Calculations on a B interstitial defect (B_{i}) in zinc-blende Si0.5Ge0.5 (an ordered alloy, charge +1, C3v symmetry, local vibrational mode: the highest of 3 found about its light atoms) with DFT-r2SCAN (remark: the structure may be metastable in r2SCAN; further local modes may be missing) yield a harmonic wavenumber ν̃ of 697 1/cm, a harmonic frequency calculated in the 64-atom host supercell with one k-point of 714 1/cm, a harmonic wavenumber ν̃ after ¹¹B → ¹⁰B isotope substitution of the defect boron atom of 726 1/cm and a harmonic wavenumber for ²⁸Si → ³⁰Si substitution at a site 2.02 Å from the B atom of the defect of 694 1/cm.
With ωB97M-V//ωB97X-D3(BJ), we obtain for gaseous NiCl2(NH3) (name: amminedichloronickel) a multiplicity of the electronic ground state of 3.
Calculations on a Si atom (bonded to 1 H at 1.53 Å, 1 O at 1.72 Å and 3 Si at 2.33 to 2.50 Å; bonded to the added H; 0.4 Å into the Si from the interface) at interstitial H (charge -1; 0.5 Å into the amorphous SiO2 from the interface) in a stack of SiO2/Si(111) stack with PBEsol ΔSCF on HSE06 geometries (remark: atoms' shifts narrowly missed their lab check; one small model of the interface; the frozen core made Si's shifts 12% too large in test molecules) yield a Si 2p core-level shift relative to the same atom in the defect-free structure of -0.88 eV, a Si 2p chemical shift due to initial-state effects, relative to the same atom in the defect-free system of -0.88 eV and a core-hole screening contribution to the Si 2p shift with respect to the same atom in the absence of the defect of 0.00 eV.
With HISS, we obtain for interstitial H next to interstitial O in InGaZnO4 (P2/m) (with its cations ordered, net spin 0 μB at charge +1 and 1 μB at charge 0, in a metastable form at charge +1) (remark: one charge is never the lowest (negative U); this method missed its lab check) an ε(0/+) − Ev of 2.95 eV and a donor ionization energy (0/+) of 1.10 eV.